Simulation summary

Cu2Ge5P8Zn (P1) / r2SCAN+rVV10 / average volume per atom 19.1 Å^3/atom
alpha-Be17Ti2, (01-12) surface plane / r²SCAN / E_surf 2.80 J/m2
AcCd2 (Imma) / r2SCAN with the coupling to phonons / Sommerfeld constant γ from r2SCAN 10.95 mJ/(mol K²)
BaSn2 (P-3m1) / r²SCAN / modulus of rigidity (G) 22 GPa / modulus of elasticity in tension 55 GPa
Mn23O48Sb (Cmmm) / r2SCAN+U / bulk modulus B 239 GPa
IrLi2Si3 (P63/mmc), (11-20) surface plane / r²SCAN / vacuum work function 4.24 eV
B4Be3Na6O12 (R3c) / r2SCAN, of the electrons alone, at long wavelengths / optical anisotropy Δn 0.018 / real part of the refractive index 1.509
Hf5Ge3B (P63/mcm) / r²SCAN / formation energy from the elements -0.80 eV atom⁻¹
Nb5TcNi2B6 (Cm), (10-1) surface, no spin / r²SCAN / E_surf 3.54 J/m2
Fe5Ni4Si18 (I4/mmm) / r²SCAN / formation energy from the elements -0.27 eV atom⁻¹
B3BiC3PdSc2 (P3) / r²SCAN / modulus of rigidity (G) 67 GPa / modulus of elasticity in tension 168 GPa
As2Sc3Se (Immm) / r²SCAN / modulus of rigidity (G) 63 GPa / modulus of elasticity in tension 152 GPa